Simulation summary

DFT (r2SCAN) gives Gd-substituted wurtzite Ga₀.₇₅Sc₀.₂₅N (8.33% cation-site substitution) (fully relaxed, single Ga₃₂Sc₁₂Gd₄N₄₈ SQS, single domain) (remark: not checked against measurements) a 33 component of the piezoelectric stress tensor e of 1.77 C/m², a 31 component of the piezoelectric stress tensor e of -0.52 C/m², a 15 component of the piezoelectric stress tensor e of -0.27 C/m² and an e31,f of -1.42 C/m².

r²SCAN+rVV10 predicts that wurtzite ZnO with Mg on 33.3% of the cation sites ((0001) film at +1% biaxial strain, one quasi-random Zn32Mg16O48 cell, single domain) (remark: not checked against measurements) has a 33 component of the piezoelectric stress tensor e of 1.64 C/m², a 31 component of the piezoelectric stress tensor e of -0.61 C/m², a 15 component of the piezoelectric stress tensor e of -0.44 C/m² and an e31,f of -1.63 C/m².

DFT (r2SCAN) predicts that Yb-substituted wurtzite AlN (4.17% cation-site substitution) (fully relaxed, single Al₄₆Yb₂N₄₈ SQS, single domain) (remark: not checked against measurements) has a 33 component of the piezoelectric stress tensor e of 1.54 C/m², a 31 component of the piezoelectric stress tensor e of -0.60 C/m², a 15 component of the piezoelectric stress tensor e of -0.31 C/m² and an e31,f of -1.07 C/m².

hybrid DFT (HSE06) predicts that Er-substituted wurtzite GaN (4.17% cation-site substitution) (fully relaxed, single Ga₄₆Er₂N₄₈ SQS, single domain) (remark: not checked against measurements) has a 33 component of the piezoelectric stress tensor e of 0.87 C/m², a 31 component of the piezoelectric stress tensor e of -0.44 C/m², a 15 component of the piezoelectric stress tensor e of -0.30 C/m² and an e31,f of -0.68 C/m².

DFT (r2SCAN) predicts that Mg-doped polar orthorhombic ZrO₂ (Pca2₁) with Mg on 3.12% of cation sites and charge-compensating vacancies on 1.56% of O sites (Zr₃₁MgO₆₃ SQS (one configuration), (111) film, in-plane strain +3% biaxial, single domain, long axis labelled 1, polarization axis labelled 3 with its sense taken from the fluorite parent) (remark: not checked against measurements; the polar phase is strongly distorted) has a 33 component of the piezoelectric stress tensor e of -1.52 C/m², a 31 component of the piezoelectric stress tensor e of -3.49 C/m², a 32 component of the piezoelectric stress tensor e of -2.61 C/m², a 15 component of the piezoelectric stress tensor e of -0.34 C/m² and a 24 component of the piezoelectric stress tensor e of 0.94 C/m².

r²SCAN+rVV10 gives HfO₂ (polar orthorhombic, No. 29) doped with Y and Nb on 6.25% and 6.25% of the cation sites respectively (Hf₂₈Y₂Nb₂O₆₄ SQS (one configuration), (001) film, in-plane strain 0% biaxial, single domain, long axis labelled 1, polarization axis labelled 3 with its sense taken from the fluorite parent) (remark: not checked against measurements) a 33 component of the piezoelectric stress tensor e of -1.45 C/m², a 31 component of the piezoelectric stress tensor e of -1.72 C/m², a 32 component of the piezoelectric stress tensor e of -1.52 C/m², a 15 component of the piezoelectric stress tensor e of -0.24 C/m² and a 24 component of the piezoelectric stress tensor e of 0.69 C/m².

DFT (r2SCAN) predicts that polar orthorhombic (Pca21) HfO2 ((011) film at +3% biaxial strain, single domain, axis 1 the long one and 3 along the polarization as counted from fluorite) (remark: not checked against measurements) has a 33 component of the piezoelectric stress tensor e of -2.65 C/m², a 31 component of the piezoelectric stress tensor e of -5.72 C/m², a 32 component of the piezoelectric stress tensor e of -2.63 C/m², a 15 component of the piezoelectric stress tensor e of -0.96 C/m² and a 24 component of the piezoelectric stress tensor e of 0.32 C/m².

DFT (LDA) predicts that polar orthorhombic (Pca21) ZrO2 with N on 1.56% of the anion sites and F on 1.56% of the anion sites (fully relaxed (zero stress), Zr₃₂O₆₂NF supercell, single ferroelectric domain, Voigt axes 1 ∥ long lattice vector and 3 ∥ P counted from fluorite) (remark: not checked against measurements) has a 33 component of the piezoelectric stress tensor e of -1.61 C/m², a 31 component of the piezoelectric stress tensor e of -1.15 C/m², a 32 component of the piezoelectric stress tensor e of -1.64 C/m², a 15 component of the piezoelectric stress tensor e of -0.19 C/m² and a 24 component of the piezoelectric stress tensor e of 0.74 C/m².

r²SCAN+rVV10 gives Sc-substituted wurtzite GaN (41.7% cation-site substitution) (fully relaxed, single Ga₂₈Sc₂₀N₄₈ SQS, single domain) (remark: not checked against measurements) a 33 component of the piezoelectric stress tensor e of 1.99 C/m², a 31 component of the piezoelectric stress tensor e of -0.58 C/m², a 15 component of the piezoelectric stress tensor e of -0.24 C/m² and an e31,f of -1.86 C/m².

DFT (PBEsol) gives HfO₂ (polar orthorhombic, No. 29) doped with Sc and Nb on 3.12% and 3.12% of the cation sites respectively (fully relaxed, one Hf₃₀ScNbO₆₄ special quasirandom structure (SQS), single-domain, x_1 along the long axis and x_3 along P, with P referenced to fluorite) (remark: not checked against measurements) a 33 component of the piezoelectric stress tensor e of -1.32 C/m², a 31 component of the piezoelectric stress tensor e of -1.64 C/m², a 32 component of the piezoelectric stress tensor e of -1.44 C/m², a 15 component of the piezoelectric stress tensor e of -0.25 C/m² and a 24 component of the piezoelectric stress tensor e of 0.70 C/m².

DFT (r2SCAN) gives wurtzite GaN with Ca on 8.33% of the cation sites and Zr on 8.33% of the cation sites ((0001) film at 0% biaxial strain, one quasi-random Ga40Ca4Zr4N48 cell, single domain) (remark: not checked against measurements) a 33 component of the piezoelectric stress tensor e of 1.07 C/m², a 31 component of the piezoelectric stress tensor e of -0.44 C/m², a 15 component of the piezoelectric stress tensor e of -0.30 C/m² and an e31,f of -0.82 C/m².

DFT (r2SCAN) predicts that Er-substituted wurtzite GaN (16.7% cation-site substitution) (fully relaxed, single Ga₄₀Er₈N₄₈ SQS, single domain) (remark: not checked against measurements) has a 33 component of the piezoelectric stress tensor e of 1.22 C/m², a 31 component of the piezoelectric stress tensor e of -0.51 C/m², a 15 component of the piezoelectric stress tensor e of -0.30 C/m² and an e31,f of -0.99 C/m².

hybrid DFT (HSE06) predicts that ZrO₂ (polar orthorhombic, No. 29) doped with Sc and V on 9.38% and 9.38% of the cation sites respectively (fully relaxed, one Zr₂₆Sc₃V₃O₆₄ special quasirandom structure (SQS), single-domain, x_1 along the long axis and x_3 along P, with P referenced to fluorite) (remark: not checked against measurements; functionals disagree widely) has a 33 component of the piezoelectric stress tensor e of -0.57 C/m².

DFT (r2SCAN) predicts that polar orthorhombic Hf₀.₅Zr₀.₅O₂ doped with 3.12% Ca (cation-site basis) with both compensating (1.56%) and uncompensated (3.12%) vacancies on the O sites (fully relaxed, one Zr₁₆Hf₁₅CaO₆₁ special quasirandom structure (SQS), single-domain, x_1 along the long axis and x_3 along P, with P referenced to fluorite) (remark: not checked against measurements) has a 33 component of the piezoelectric stress tensor e of -1.05 C/m², a 31 component of the piezoelectric stress tensor e of -1.33 C/m², a 32 component of the piezoelectric stress tensor e of -1.34 C/m², a 15 component of the piezoelectric stress tensor e of -0.09 C/m² and a 24 component of the piezoelectric stress tensor e of 0.71 C/m².

DFT (r2SCAN) predicts that Sc-substituted wurtzite GaN (50% cation-site substitution) (film orientation (0001), -2% biaxial strain, single quasi-random Ga₂₄Sc₂₄N₄₈ supercell, mono-domain) (remark: not checked against measurements) has a 33 component of the piezoelectric stress tensor e of 1.61 C/m², a 31 component of the piezoelectric stress tensor e of -0.62 C/m², a 15 component of the piezoelectric stress tensor e of -0.29 C/m² and an e31,f of -1.62 C/m².

DFT (PBEsol) predicts that Ga-substituted wurtzite Al₀.₆₇Sc₀.₃₃N (8.33% cation-site substitution) (film orientation (0001), +2% biaxial strain, single quasi-random Al₂₈Sc₁₆Ga₄N₄₈ supercell, mono-domain) (remark: not checked against measurements) has a 33 component of the piezoelectric stress tensor e of 3.47 C/m², a 31 component of the piezoelectric stress tensor e of -0.75 C/m², a 15 component of the piezoelectric stress tensor e of -0.14 C/m² and an e31,f of -3.86 C/m².